Simulation summary

F-terminated Si0.5Ge0.5(100)-(2×1) with one F per dimer atom, etch step (*Si)GeF3 + *Ge-F → *Si + *Ge + GeF4(g) (GeF4 leaving, with a neighbour's F; once the site has reacted with 2 F2), at the Ge that starts bonded to F at 1.70, F at 1.76, F at 1.76, F at 2.27 and Si at 2.37 Å, whose 2.37 Å bond breaks, 1.22 nm² cell by rev-vdW-DF2//r2SCAN+rVV10 (remark: r2SCAN+rVV10 missed its lab check on barriers; a higher saddle may lie on the way; may include the relief of strain in an etched pit; one random arrangement of the alloy; the saddle covers only a later part of the step; the saddle covers only part of the step) -> backward barrier from the surface-bound products 0.54 eV
bare α-quartz SiO2(0001), closed by siloxane bridges, reaction Ta(NMe2)5 → Ta(NMe2)4* + NMe2* (dissociative adsorption), 1.44 nm² cell by rev-vdW-DF2//r2SCAN+rVV10 (remark: r2SCAN+rVV10 missed its lab check on barriers; another bond may react more easily; may be largely strain) -> reverse activation barrier E_a,r 0.16 eV